Simulation summary

[HSE06@PBE] cadmium telluride (CdTe), (110)-cut slab, around 9 angstroms thick, outermost tellurium swapped out for sulfur: CBM depth below vacuum = 4.41 eV
[GGA-PBEsol] MgCd3Te4 [R3m], (11-20) surface, 11.5 Å film: calculated electronic band gap = 1.53 eV